low-density a-InGaZnO4 (ρ = 5.24 g/cm³), Zn atom (bonded to 4 O at 1.95 to 2.07 Å), pristine, quenched model 1; LAK on r2SCAN geometries (remark: such values missed their lab check; a learned potential made the glass; the sign means little, as η is near 1); ⁶⁷Zn C_Q 16.4 MHz